Calculations on an O atom (bonded to 1 In and 2 Ga; 3.71 Å from the defect) at interstitial H (charge -1; as H on metal; nearest metals Zn at 1.8 Å, In at 1.9 Å, Zn at 2.5 Å, In at 3.4 Å and Zn at 3.5 Å) in amorphous InGaZnO4 cooled from the melt at 3 K/ps with r²SCAN (remark: such values missed their lab check; a learned potential made the glass; usually not the lowest form at this charge; includes a lasting rearrangement of the glass) yield an oxygen-17 quadrupolar coupling C_Q of 4.10 MHz and an asymmetry parameter η of the electric field gradient tensor of 0.47.